Simulation summary

According to DFT-r2SCAN, Ta<sub>2</sub>Cr<sub>4</sub>Ge<sub>3</sub>C<sub>3</sub> (C2/c, #15) has a per-atom electron population of the occupied Ta(5d) states of 3.9, a barycentre of the filled part of the Ta 5d band referenced to the Fermi energy of -4.04 eV, a per-atom electron population of the occupied Cr(3d) states of 5.1, a barycentre of the filled part of the Cr 3d band referenced to the Fermi energy of -2.75 eV, a per-atom electron population of the occupied Ge(4s) states of 1.4 and a barycentre of the filled part of the Ge 4s band referenced to the Fermi energy of -9.34 eV.